Calculated properties

Formula  Case  Theory  Remark  Result
gaseous BCl(NH3)  name: amminechloroboron  ωB97X-D3(BJ)  -  q$_{Hirshfeld}$(B) -0.20 e; q$_{Hirshfeld}$(Cl) -0.16 e; partial charge carried by the NH₃ ligand in the Hirshfeld scheme 0.36 e
F_Si defect in the topmost plane of the Si-terminated (011) surface of IrSi  axes b < a < c, F relaxes off the site  r2SCAN+rVV10 on rescaled rev-vdW-DF2 geometries  the same calculation in rev-vdW-DF2 missed its lab check on pure metals; metastable, as a structure with a displaced host atom lies lower  substitution energy ΔE$_{sub}$ (F source: HF gas minus 0.5 H$_2$, Si sink: solid Si) 2.53 eV; energy change on moving the impurity to this site from an equivalent site 4.5 Å below the surface -1.90 eV
hydroxylated m-HfO$_2$(001) at a bridging OH coverage of 7.6 nm⁻²  Hf atom (in C6H17HfN2O; bonded to 2 N and O, and to 3 O of the surface) of the adsorbed product of the step O-Hf(NEtMe)3* + H2O → O-Hf(NEtMe)2(OH)* + HNEtMe (earlier: Hf(NEtMe)4 binds at O-H and loses NEtMe as HNEtMe), coverage 0.95 per nm²  HSE06 ΔSCF on r2SCAN+rVV10 geometries  not checked against measurements; the product may have lower forms; less sure for a transition metal in a compound  shift in Hf 4f7/2 binding energy from that of Hf with 4 N nearest neighbours in Hf(NEtMe)4 vapour 0.70 eV
*CH$_2$NC(CH$_3$)NCH → *CHNC(CH$_3$)NCH + *H on the Al/Co-terminated CoAl(110) facet  -  r2SCAN+rVV10//rev-vdW-DF2  the same calculation in rev-vdW-DF2 missed its lab check; the slab's lower magnetic state isn't used  activation energy from the adsorbed reactant 0.22 eV